Simulation summary

[HISS] Ca2BN2F (Pnma), (001) surface, 14.9 Å film: electron affinity = 1.56 eV
[HSE06+D3(BJ)] ordered TaWS3.5Se0.5 (Cm), two-dimensional crystal, 2-layer slab (remark: doubtful): electron affinity = 5.71 eV